Calculated properties

* defect chalcopyrite Ga2S4Zn, neutral sulfur self-interstitial (S(i)), 35-atom supercell, referenced to the pure elements: r²SCAN+rVV10 (remark: doubtful: it includes the strain energy of another functional's geometry) defect formation energy 1.9 eV
* wurtzite AlN in P6_3mc, No. 186, neutral nitrogen self-interstitial (N(i)), N-rich chemical potentials, 36 atoms per supercell, biaxial ε∥ = -0.5% in (0001): LAK (remark: doubtful: it includes the strain energy of another functional's geometry) defect formation energy 5.1 eV
* orthorhombic BrCrS in Pmmn, No. 59, neutral sulfur monovacancy (V(S)), 36-atom supercell, referenced to the pure elements: r2SCAN meta-GGA (remark: doubtful: it includes the strain energy of another functional's geometry) defect formation energy 2.9 eV
* hexagonal MoSe4W in P-6m2, No. 187, neutral selenium antisite on the tungsten site (Se(W)), 24-atom supercell, referenced to the pure elements: TPSS (remark: doubtful: it includes the strain energy of another functional's geometry) defect formation energy 4.8 eV